Calculated properties

Within optB88-vdW//rev-vdW-DF2, SiH2I/C6H6-covered tetragonal MoSi2(112) (Si-terminated, 1.8 C6H6/nm²) (surface cell area 1.65 nm²) (remark: the same calculation in rev-vdW-DF2 missed its lab check on clean surfaces) is found to have a formation energy (against SiH4(g), HI(g) and H2(g)) of -1.70 eV.
An ordered monolayer of the alcohol C10H5F17O (R-OH → RO* + ½ H2, R = 1H,1H,2H,2H-perfluorodecyl) on clean Ir(111) single-crystal surface (2.24 molecules per square nanometre, with 1 in the computational cell) was studied in BEEF-vdW on rev-vdW-DF2 geometries (remark: this kind of calculation missed its lab check; such changes were mostly too negative), where its change in work function on coating equals 0.23 eV.
Within binary-encounter-Bethe (BEB) theory on G0W0 levels//ωB97X-D3(BJ), gaseous InH(NMe2) (name: (dimethylamido)hydridoindium) (remark: not checked against measurements) is found to have an electron-impact ionization rate coefficient (Maxwellian electrons, kT = 2 eV) of 8.3e-16 m³/s, an electron-impact ionization rate coefficient (Maxwellian electrons, kT = 3 eV) of 4.8e-15 m³/s, an electron-impact ionization rate coefficient (Maxwellian electrons, kT = 5 eV) of 2.4e-14 m³/s and an electron-impact ionization rate coefficient (Maxwellian electrons, kT = 10 eV) of 1.1e-13 m³/s.
the reaction RhH(CO)4* → Rh(CO)4* + H* on Rh(111) precovered with 6.0 CO per nm² (1.01 nm² cell) was studied in harmonic transition-state theory on RPBE//rev-vdW-DF2 (remark: a ligand is bound by another atom than usual; an adsorbed state may be short-lived; it may split as it lands; the layer rearranges into a higher form than its reference, and a lower one may exist), where its log10 of the forward rate constant in s⁻¹ (200 °C) equals 10.7, its log10 of the forward rate constant in s⁻¹ (300 °C) equals 11.1 and its log10 of the forward rate constant in s⁻¹ (400 °C) equals 11.4.
Within r²SCAN, La_In in wurtzite InN (P6_3mc) (uncharged) is found to have an on-site force constant of La (softest direction) of 11.9 eV/Å², an on-site force constant of La (intermediate direction) of 13.8 eV/Å² and an on-site force constant of La (stiffest direction) of 13.8 eV/Å².
the decomposition of SiH2I2* to SiHI2* + H* over Ni/Si-terminated NiSi(111) in the presence of preadsorbed atomic chlorine (6.9 atoms/nm²) (surface cell area 1.16 nm²) was studied in r²SCAN+rVV10//rev-vdW-DF2 (remark: not checked against measurements; it may split as it lands; the layer rearranges into a higher form than its reference, and a lower one may exist), where its reaction energy (each species adsorbed separately) equals 0.09 eV.
Within r²SCAN+rVV10, an α-In2Se3-type monolayer of GaInSe3 (Se-Ga-Se-In-Se from the bottom) (relaxed from a polar start, fourfold metal below and sixfold above) is found to have a lattice constant of 3.919 Å.
the gas-phase addition of HCOOH to MoOCl4 to form Mo(HCOO)(OH)Cl4 was studied in PBE0-D3(BJ)//ωB97X-D3(BJ) (remark: not checked against measurements), where its activation enthalpy at 298 K (from separated reactants, singlet path) equals 91.2 kJ/mol.